Sr2Ni5Cu12 [R-3m] was studied in r2SCAN meta-GGA, where its shortest Ni–Ni distance equals 2.35 Å, its shortest Ni–Cu bond length equals 2.42 Å and its shortest Sr–Ni bond length equals 3.04 Å.